Calculated properties

Crystal  Space group  Theory  Density [g/cm³]  Mean distance to the nearest neighbour [Å]  Lattice constant a [Å]  Lattice constant c [Å]  Mean distance from the Sb site to its 6 nearest neighbours [Å]  experiment
SbO2 (antimony tetroxide)  I4_1/amd  r2SCAN meta-GGA  5.557  2.128  4.104  10.91  2.140  SbO2 (cervantite, Pna21): density 6.64 g/cm³ (synthetic)